Calculated properties

Compound & Symmetry & Case & Method & Remark & Result & expt. \\
\hline
ScAgSnS$_{3}$ & Cmc2$_{1}$ & - & SevenNet-0+D3(BJ) (machine-learned potential) & doubtful & volume 21.3 Å³ per atom & - \\
α-ditantalum carbide & - & [11$\bar{2}$0], [1$\bar{1}$00] shear strain component = +3.6% & r²SCAN & without LO-TO splitting & top optical phonon 683 cm⁻¹ & - \\
γ-magnesium orthogermanate & - & - & HSE06 & - & calculated smallest direct gap 5.235 eV & Mg2GeO4 (spinel, Fd-3m): optical gap 5.1 eV (film, spectroscopic ellipsometry) \\
CsPbInCl$_{6}$ & P312 & -0.8% [11$\bar{2}$0] uniaxial strain & MS1 & - & volume 38.0 Å³ per atom & - \\